DFT results

aqueous [Sn(C2H3O2)(H2O)3]⁺, seesaw, singlet, ligand bound by 1 carboxyl O; ligand, in any protonation state: acetate | B3LYP-D4/C-PCM with 12 explicit outer waters | average Sn–O(carboxyl) bond length: 2.352 angstrom | ⟨r(Sn–OH2)⟩: 2.361 angstrom | no. of H-bonds donated to outer H₂O: 5 | total number of HBs accepted from the outer solvating waters: 5
[Sn(C₃H₂O₄)(OH)₄]²⁻ in aqueous solution, octahedral, singlet, ligand bound by 2 carboxyl O; ligand, in any protonation state: malonate | B3LYP-D4/C-PCM with 12 explicit outer waters | average Sn–O(carboxyl) bond length: 2.144 angstrom | mean tin–oxygen distance for coordinated OH⁻: 2.059 angstrom | no. of H-bonds donated to outer H₂O: 4 | total number of HBs accepted from the outer solvating waters: 9